Calculated properties

r2SCAN predicts that disilicon dinitride oxide [No. 36] has a density ρ of 2.80 g cm⁻³, a formation energy ΔEcp relative to the most competing phases of -26 meV/atom and an atomization energy per atom of 6.18 eV per atom. In experiments on it, the density is 2.81 g/cm³ (orthorhombic, theoretical density).
r2SCAN gives Ca2C2Te [No. 12] a shear modulus of 20 GPa and a Young modulus of 52 GPa.
r2SCAN predicts that SrCoN [No. 63] has a ΔEf of -0.58 eV per atom.
r2SCAN predicts that BaSr3Pt5 [No. 57] has an atomic volume of 25.7 Å³ per atom.